First-principles data

Within r2SCAN+rVV10, the reaction [C5H7O2]* + Hf(NEtMe)4 → NEtMe* + [C5H7O2]Hf(NEtMe)3* (Hf(NEtMe)4 = tetrakis(ethylmethylamido)hafnium) at a full inhibitor layer of acetylacetone (enol) (bound by Hacac → C5H7O2* + ½ H2; 2.7 per nm²), less one molecule per cell, on bare Cu(111) (1.48 nm² cell) (remark: not checked against measurements; a product has no bond to the surface, and might desorb) is found to have an energy of the adsorbed products relative to the separated reactants of -1.98 eV. Within r2SCAN+rVV10, the reaction Si-O + NH3 → Si-NH2 + H-O of one molecule with one Si-O bond in OSG (SiCOH) with two methyl groups per three Si atoms (modeled as Si27C18O45H54) (attack on Si bonded to 3 O and 1 C, cleaving one 1.64 Å bond to O that bridges 2 Si at 130°, site chosen for low TS energy) (remark: not checked against measurements; the glass is a bond-switching model) is found to have an encounter complex energy relative to the infinitely separated molecule and glass of -0.26 eV. gaseous Mg(acac)2(AsH3) (acac: acetylacetonato) was studied in PBE0-D3(BJ), where its shortest Mg–O bond distance between the central atom and a ligand equals 1.940 Å, its longest magnesium-oxygen distance from centre to ligand equals 1.943 Å, its d(Mg-As), centre to ligand equals 3.837 Å, its IAO net atomic charge on the central magnesium atom equals 1.66 e and its q_Bader(Mg), central atom equals 1.77 e. Within r2SCAN+rVV10, one CH4 molecule in densified vitreous SiO2 (deepest energy well in a single cell, centered 2.97 Å from the closest atom of the undisturbed matrix, with a closest contact of 2.52 Å between H and O) (remark: not checked against measurements; the glass is a bond-switching model) is found to have an incorporation energy relative to the isolated gas species (negative if bound) of -0.22 eV and a ZPE term in the dissolution energy of 0.07 eV. Within PBEsol (partly with r2SCAN force constants) + T-matrix and Boltzmann transport, chromium on the silicon site (CrSi) in 4H-carborundum (space group P6_3mc) (4H polytype, 1×10²⁰ cm⁻³ neutral defects on hexagonal Si sites, 2 unpaired electrons each, within the RTA at 300 K) (remark: the same calculation in r2SCAN missed its lab check; leaves out scattering by the defect's spin or reorientation; from a small supercell, whose images affect the defect strongly) is found to have a frequency below which phonons contribute 50% of κL of 3.4 THz and a phonon MFP Λ at κ_cum/κL = 50% of 1000 nm. Within rev-vdW-DF2, the reaction Rh(acac)3(g) + 9/2 N2H4(g) → Rh(s) + 9 HCN(g) + 6 CO(g) + 15 H2(g) (acac: acetylacetonate) (remark: this method missed its lab check, putting depositions too far uphill) is found to have an electronic reaction energy ΔEr of 20.15 eV, a Gibbs free energy of reaction at 200 °C and 1 bar partial pressure of each gas of -0.78 eV, a Gibbs free energy of reaction at 300 °C and 1 bar partial pressure of each gas of -4.24 eV and a Gibbs free energy of reaction at 400 °C and 1 bar partial pressure of each gas of -7.74 eV. vanadium metal (V) (space group Im-3m) (no grain boundaries, completely diffuse surface scattering, orientation average) was studied in r2SCAN + a Boltzmann size-effect model (remark: the mean free path is too short for Boltzmann transport to be reliable), where its film resistivity ρ at t = 5 nm, T = 295 K equals 32.8 μΩ·cm, its film resistivity ρ at t = 10 nm, T = 295 K equals 31.0 μΩ·cm, its film resistivity ρ at t = 20 nm, T = 295 K equals 30.2 μΩ·cm and its film resistivity ρ at t = 50 nm, T = 295 K equals 29.8 μΩ·cm. polar orthorhombic Pca2₁ ZrO2 with La on an Zr site paired with a vacant O site at the 180° domain wall on (010) (opposite sign of tetragonal distortion in the two domains, no polar-layer offset, local Pbca structure, defect of charge +1 at fractional coordinates (0, 0, 0) and (-0.25, -0.25, -0.25) of the paraelectric parent, 3-coordinated oxygen site, wall area 54 Å² per defect, oxygen crosses the cation plane as the wall moves) was studied in PBEsol on r2SCAN+rVV10 geometries (remark: not checked against measurements), where its total barrier to moving the same area of domain wall with no defect present equals 0.650 eV.